r2SCAN+D4 gives the (100) facet of Mo3O2S7 [Amm2] (another termination) (remark: may be polar) a surface energy of 3.8 J/m². r2SCAN meta-GGA gives the (001) facet of B2Ni2Sr [I4/mmm] (non-spin-polarized) a surface energy of 1.2 J/m². r2SCAN meta-GGA gives the (10-11) facet of Ac3Li2Rh7 [R-3m] a surface energy of 1.3 J/m². r2SCAN meta-GGA predicts that the (100) facet of BaN6OP2Si2 [Pmn21] (another termination) has a surface energy of 1.6 J/m². DFT (PBE) predicts that the (110) facet of CaF2-type NiSi2 (non-spin-polarized) has a surface energy of 1.1 J/m². r2SCAN+rVV10 predicts that the (001) facet of HLuSe [P4/nmm] has a surface energy of 0.4 J/m². r2SCAN+rVV10 predicts that the (301) facet of BrCs2F5Sn [I4mm] has a surface energy of 0.2 J/m². r2SCAN+rVV10 predicts that the (110) facet of AuBa3N [Pm-3m] (remark: perhaps lowered by a distortion) has a surface energy of 0.3 J/m². r2SCAN meta-GGA predicts that the (11-22) surface of Zr5Ga4 [P63/mcm] has a surface energy of 1.7 J/m². r2SCAN+rVV10 gives the (111) facet of AcBa2Pb [Fm-3m] (remark: perhaps lowered by a distortion) a surface energy of 0.2 J/m². r2SCAN+rVV10 predicts that the (100) surface of LaPd2Ge [Pnma] has a surface energy of 1.4 J/m². r2SCAN meta-GGA predicts that the (01-12) facet of Ca3In2Ni7 [R3m] (non-spin-polarized) has a surface energy of 1.2 J/m². r2SCAN meta-GGA predicts that the (111) surface of β-TaON [P21/c] has a surface energy of 1.6 J/m². r2SCAN+rVV10 gives the (010) facet of HORb [Cmc21] a surface energy of 0.2 J/m². r2SCAN meta-GGA predicts that the (0001) surface of Hf4OS [P63/mmc] has a surface energy of 1.0 J/m². r2SCAN meta-GGA gives the (100) facet of C15 NaPt2 [Fd-3m] a surface energy of 1.4 J/m².